Calculated properties

* scheelite-type AgIO4: GGA-PBEsol (remark: without LO-TO splitting) ω_max(Γ) 722 cm^-1
* tetragonal Mn2Cd3SeTe4 in I-4m2: GGA-PBEsol (remark: not the ground state) GH 12.97 GPa, VRH Young's modulus 35.45 GPa, C11 67.95 GPa, C12 31.16 GPa, C13 38.85 GPa, C33 49.33 GPa
* tetragonal ZnMgBa in P4/nmm, lattice parameters set to BaMgAu values: GGA-PBEsol ρ(300 K) 34.2 μΩ cm
* Al3BP3As in Pmm2, +1.5% biaxial strain in the (001) plane: GGA-PBEsol average volume per atom 18.8 Å^3/atom
* rhombohedral Bi2Pt2Pd in R-3m: HISS DOS within ~0.2 eV of EF 0.317 states/eV per atom
* rhombohedral GaIn3Mg2O8 in R-3m, ε_biax = -2.4% in the (11-20) plane: GGA-PBEsol lowest zone-center optical phonon frequency (negative if imaginary) 82.48 cm^-1, average high-frequency dielectric constant 3.977, orientationally averaged refractive index in the long-wavelength limit 1.994
* AuPt in Pmmn: r2SCAN meta-GGA average volume per atom 16.4 Å^3/atom
* orthorhombic PtRuO4 in Cmmm, at 2 GPa: optPBE-vdW average volume per atom 11.0 Å^3/atom
* LaGaZn in C2/m: DFT-LDA average volume per atom 21.2 Å^3/atom
* rhombohedral Ga4PAs2Sb in R3m: GGA-PBEsol E_form -0.24 eV per atom
* LiTiPdTl in F-43m: BEEF-vdW electron band mass 1.44 m0
* Si7C in I-42m, at 2.5 GPa: HSE06 hybrid DFT theoretical minimum direct band gap 0.965 eV